r²SCAN gives Ba2AuN2 in C2/c, no. 15 a lattice vibrational free energy at 50 K of 40 meV per atom, a lattice vibrational free energy at 100 K of 33 meV per atom, a lattice vibrational free energy at 200 K of 7 meV per atom, a lattice vibrational free energy at 298 K of -29 meV per atom, a lattice vibrational free energy at 600 K of -179 meV per atom and a lattice vibrational free energy at 1000 K of -435 meV per atom.

r²SCAN gives BaCdO2 in Pnma, no. 62 a lattice vibrational free energy at 50 K of 39 meV per atom, a lattice vibrational free energy at 100 K of 35 meV per atom, a lattice vibrational free energy at 200 K of 19 meV per atom, a lattice vibrational free energy at 298 K of -8 meV per atom, a lattice vibrational free energy at 600 K of -131 meV per atom and a lattice vibrational free energy at 1000 K of -353 meV per atom.

r²SCAN predicts that Ag3(SeO4)F in P-43m has a lattice vibrational free energy at 50 K of 47 meV per atom, a lattice vibrational free energy at 100 K of 41 meV per atom, a lattice vibrational free energy at 200 K of 19 meV per atom, a lattice vibrational free energy at 298 K of -12 meV per atom, a lattice vibrational free energy at 600 K of -145 meV per atom and a lattice vibrational free energy at 1000 K of -380 meV per atom.

r²SCAN predicts that CuF3 in P6322, no. 182 has a lattice vibrational free energy at 50 K of 59 meV per atom, a lattice vibrational free energy at 100 K of 58 meV per atom, a lattice vibrational free energy at 200 K of 49 meV per atom, a lattice vibrational free energy at 298 K of 33 meV per atom, a lattice vibrational free energy at 600 K of -55 meV per atom and a lattice vibrational free energy at 1000 K of -229 meV per atom.

r2SCAN+rVV10 gives 3R-MoS2 a lattice vibrational free energy at 50 K of 55 meV per atom, a lattice vibrational free energy at 100 K of 54 meV per atom, a lattice vibrational free energy at 200 K of 45 meV per atom, a lattice vibrational free energy at 298 K of 27 meV per atom, a lattice vibrational free energy at 600 K of -64 meV per atom and a lattice vibrational free energy at 1000 K of -243 meV per atom.

r²SCAN gives γ-Na2BeF4 in Pnma a lattice vibrational free energy at 50 K of 61 meV per atom, a lattice vibrational free energy at 100 K of 60 meV per atom, a lattice vibrational free energy at 200 K of 49 meV per atom, a lattice vibrational free energy at 298 K of 30 meV per atom, a lattice vibrational free energy at 600 K of -65 meV per atom and a lattice vibrational free energy at 1000 K of -247 meV per atom.

r²SCAN predicts that BaW2TeO9 in P21, no. 4 has a lattice vibrational free energy at 50 K of 68 meV per atom, a lattice vibrational free energy at 100 K of 65 meV per atom, a lattice vibrational free energy at 200 K of 53 meV per atom, a lattice vibrational free energy at 298 K of 33 meV per atom, a lattice vibrational free energy at 600 K of -63 meV per atom and a lattice vibrational free energy at 1000 K of -245 meV per atom.

r²SCAN predicts that MnCoRhGa in F-43m, no. 216 has a lattice vibrational free energy at 50 K of 35 meV per atom, a lattice vibrational free energy at 100 K of 32 meV per atom, a lattice vibrational free energy at 200 K of 17 meV per atom, a lattice vibrational free energy at 298 K of -9 meV per atom, a lattice vibrational free energy at 600 K of -131 meV per atom and a lattice vibrational free energy at 1000 K of -352 meV per atom.